Simulation summary

Crystal	Symmetry	Case	Functional	Result
Cu2NiWS6	P1	-	r²SCAN+rVV10	magnetic moment 0.00 μB/atom
Mn$_2$InTiTe$_5$	Cmcm, orthorhombic	-	r²SCAN+rVV10	magnetic moment 1.12 μB/atom
MnPdSi	Pnma, orthorhombic	-	r²SCAN	density 7.42 g/cm³; energy above competing phases 10 meV/atom; cohesive energy 4.52 eV/atom; states at Fermi level 0.32 per eV per atom
Sc$_2$Se$_3$ (scandium(III) selenide)	C2/m, monoclinic	-	r²SCAN+rVV10	volume 23.8 Å³/atom
W4B	I-4m2	-	r²SCAN	volume 13.7 Å³/atom
MnInF$_3$	Pm-3m, cubic	-	r²SCAN+U	bulk modulus 74 GPa
Mn$_2$FeO$_3$(011)	Ibam, orthorhombic	-	r²SCAN	surface energy 0.82 J/m2
GeSi2O2	P1	-	r²SCAN	formation energy -1.75 eV/atom
NiCr$_2$GeO$_6$	R3, rhombohedral	-	r²SCAN+U	volume 9.6 Å³/atom
ZnGa$_4$As$_4$S	R3m, rhombohedral	-	HSE	magnetic moment 0.00 μB/atom
CaC$_2$ (calcium carbide)	P2, monoclinic	(010) face	r²SCAN	surface energy 0.57 J/m2
Cu$_5$FeSc$_2$Ga$_3$AlO$_{13}$	P3m1, trigonal	-	r²SCAN+U	formation energy -2.10 eV/atom